Simulation summary

Na2PdAs2 in Cmcm, (100) surface, 6.0 Å film by DFT-PBEsol → ionisation energy 2.43 eV
ordered InSe0.75S0.25 in No. 8, isolated sheet, 1 layer thick by PBE+D3(BJ) (remark: doubtful) → ionisation energy 6.04 eV
Cd3Se2Te(11-20) surface in No. 156, thickness t = 6.7 Å by DFT-PBE → ionisation energy 5.52 eV
GaAlAsSb in P3m1, (11-20) surface, 4.2 Å film by DFT-PBE → ionisation energy 5.35 eV
Hf2N2O in C2/c, (001) surface, 7.2 Å film by DFT-PBEsol → ionisation energy 7.13 eV
In6TeSe2S3 in No. 8, isolated sheet, 2L by PBE+D3(BJ) (remark: doubtful) → ionisation energy 6.01 eV
1T-PtSe2 in P-3m1, sheet, 2 layers by optB88-vdW → ionisation energy 4.98 eV
chalcopyrite MgSnAs2(110) surface in No. 122, thickness t = 6.5 Å by DFT-PBEsol → ionisation energy 5.13 eV
WMoS4 in Pmmn, sheet, 2 layers by DFT (LDA) → ionisation energy 5.59 eV
germanium(001) surface in No. 96, 3.6 Å film with H-terminated surfaces by DFT (LDA) (remark: doubtful: the cells may differ in a second way, such as a distortion that only some of them made, so their differences needn't come from the stated change) → ionisation energy 5.42 eV
R-Nb2O5 in C2/m, (110) surface, 11.0 Å film by LAK → ionisation energy 6.99 eV; vs measured: Nb2O5 (phase not stated): ionisation energy = 7.79 eV
wurtzite InSb in P63mc, (10-10) surface, 8.0 Å film by DFT-PBEsol → ionisation energy 4.60 eV; vs measured: InSb (F-43m): ionisation energy = 4.77 eV
2H-zinc sulphide(11-20) surface, thickness t = 5.7 Å by DFT-PBEsol → ionisation energy 6.22 eV; vs measured: ZnS (phase not stated): ionisation energy = 7.6 eV
tetragonal platinum monosulfide(101) surface, thickness t = 15.3 Å by RPBE → ionisation energy 5.34 eV
Na3Cl2Br(11-20) surface in No. 187, thickness t = 4.0 Å by hybrid DFT (HSE06) → ionisation energy 7.88 eV
HfSn2S6 in C2/m, sheet, 2 layers by PBE+D3(BJ) → ionisation energy 6.56 eV